compound & case & functional & remark & result \\
\hline
substitutional Ir at the Ni site 2.1 Å below the Al/Ni-terminated NiAl(110) surface & - & RPBE on rescaled rev-vdW-DF2 geometries & the same calculation in rev-vdW-DF2 missed its lab check on pure metals & substitution energy of Ir for Ni relative to solid Ir and ferromagnetic bulk Ni -0.46 eV; E$_{segr}$ from a like site at 4.2 Å depth to this site (negative if exothermic) 0.00 eV \\
Mo_Ru in the first atomic plane of stepped Ru(10$\bar{1}$5) & - & RPBE on rescaled rev-vdW-DF2 geometries & the same calculation in rev-vdW-DF2 missed its lab check on pure metals & Mo-for-Ru substitution energy vs. solid molybdenum and ruthenium -0.16 eV; E$_{segr}$ from a like site at 3.9 Å depth to this site (negative if exothermic) 0.18 eV \\
W substituting for one Al atom at a depth of 4.9 Å in Al/Sc-terminated Al$_{3}$Sc(111) & - & rev-vdW-DF2 & this method missed its lab check on pure metals & W-for-Al substitution energy vs. solid tungsten and aluminum 1.49 eV \\
substitutional Ga at the Rh site 4.3 Å below the Al/Rh-terminated RhAl(110) surface & - & RPBE on rescaled rev-vdW-DF2 geometries & the same calculation in rev-vdW-DF2 missed its lab check on pure metals & ΔE$_{sub}$ (Ga from GaH$_{3}$(g) − 3/2 H$_{2}$(g), Rh to Rh(s)) 1.81 eV \\
one Mo atom filling a single Ta vacancy 4.0 Å beneath the Al-terminated (110) facet of Al$_{3}$Ta & - & RPBE on rescaled rev-vdW-DF2 geometries & the same calculation in rev-vdW-DF2 missed its lab check on pure metals & Mo-for-Ta substitution energy vs. solid molybdenum and tantalum -0.01 eV \\
one Ag atom filling a single Ru vacancy 1.3 Å beneath the Al-terminated (100) facet of RuAl & - & RPBE on rescaled rev-vdW-DF2 geometries & the same calculation in rev-vdW-DF2 missed its lab check on pure metals & Ag-for-Ru substitution energy vs. solid silver and ruthenium 1.32 eV; E$_{segr}$ from a like site at 4.3 Å depth to this site (negative if exothermic) 0.70 eV \\
copper in place of an titanium atom in amorphous Ti$_{42}$Si$_{8}$N$_{50}$ & mean value over the sites sampled & PBEsol on r²SCAN geometries & not checked against measurements; a learned potential made the glass & substitutional defect formation energy (bulk Cu and bulk Ti reservoirs) 2.82 eV \\
Pt in place of one Si atom 5.6 Å below the Si-terminated ZrSi2(021) surface & axes c < a < b & r²SCAN+rVV10 on rescaled rev-vdW-DF2 geometries & the same calculation in rev-vdW-DF2 missed its lab check on pure metals & Pt-for-Si substitution energy vs. solid platinum and silicon 0.35 eV \\
Al in place of one Si atom 2.7 Å below the Si-terminated hexagonal MoSi2(10-11) surface & - & BEEF-vdW on rescaled rev-vdW-DF2 geometries & the same calculation in rev-vdW-DF2 missed its lab check on pure metals & Al-for-Si substitution energy vs. solid aluminum and silicon 0.07 eV; E$_{segr}$ from a like site at 4.5 Å depth to this site (negative if exothermic) -0.01 eV \\
hafnium in place of an titanium atom in amorphous TiN & mean value over the sites sampled & DFT (r2SCAN) & not checked against measurements; a learned potential made the glass & substitutional defect formation energy (bulk Hf and bulk Ti reservoirs) -0.02 eV \\
single substitutional W impurity in the surface plane of Ta(110) & - & RPBE on rescaled rev-vdW-DF2 geometries & the same calculation in rev-vdW-DF2 missed its lab check on pure metals & W-for-Ta substitution energy vs. solid tungsten and tantalum 0.17 eV; E$_{segr}$ from a like site at 4.6 Å depth to this site (negative if exothermic) 0.36 eV \\
single substitutional O impurity in the surface plane of Rh(110) & structural relaxation displaces oxygen from the site & BEEF-vdW on rescaled rev-vdW-DF2 geometries & the same calculation in rev-vdW-DF2 missed its lab check on pure metals & substitution energy of O for Rh (O referenced to gas-phase H$_{2}$O minus H$_{2}$, Rh to solid Rh) 1.22 eV; E$_{segr}$ from a like site at 5.2 Å depth to this site (negative if exothermic) -2.26 eV \\
Sb incorporated at one Si lattice site lying 4.2 Å under the mixed Ru/Si termination of CsCl-type RuSi(110) & - & RPBE on rescaled rev-vdW-DF2 geometries & the same calculation in rev-vdW-DF2 missed its lab check on pure metals & ΔE$_{sub}$ (Sb from SbH$_{3}$(g) − 3/2 H$_{2}$(g), Si to Si(s)) 1.53 eV \\
single substitutional Ga impurity in the surface plane of Cu(111) & - & BEEF-vdW on rescaled rev-vdW-DF2 geometries & the same calculation in rev-vdW-DF2 missed its lab check on pure metals & ΔE$_{sub}$ (Ga from GaH$_{3}$(g) − 3/2 H$_{2}$(g), Cu to Cu(s)) -2.03 eV; E$_{segr}$ from a like site at 4.1 Å depth to this site (negative if exothermic) -0.33 eV \\
Ru in place of one Ti atom 4.7 Å below the Si-terminated C54-TiSi2(111) surface & axes a < b < c & BEEF-vdW on rescaled rev-vdW-DF2 geometries & the same calculation in rev-vdW-DF2 missed its lab check on pure metals; the clean surface is partly reconstructed & Ru-for-Ti substitution energy vs. solid ruthenium and titanium 0.59 eV \\
substitutional F at the Si site 4.9 Å below the Ni/Si-terminated NiSi(111) surface & lattice constants ordered b < a < c & BEEF-vdW on rescaled rev-vdW-DF2 geometries & the same calculation in rev-vdW-DF2 missed its lab check on pure metals & substitution energy of F for Si (F referenced to gas-phase HF minus ½ H$_{2}$, Si to solid Si) 2.61 eV \\